With r²SCAN, we obtain for Al2O3 (space group R-3c) (corundum-type structure, in hydrostatic tension) (remark: past the first instability in r2SCAN) a d(Al–O) of the most stretched bond at mean linear strain ε = 10% of 2.046 angstrom, a d(Al–O) of the most stretched bond at mean linear strain ε = 11% of 2.095 angstrom, a d(Al–O) of the most stretched bond at mean linear strain ε = 12% of 2.141 angstrom, a d(Al–O) of the most stretched bond at mean linear strain ε = 13% of 2.191 angstrom and a d(Al–O) of the most stretched bond at mean linear strain ε = 14% of 2.254 angstrom.